Calculations on gaseous GeH(OH)3⁺ (doublet, cation of: trihydroxygermane) with ωB97X-D3(BJ) yield a maximum O-Ge-O angle of 109 °.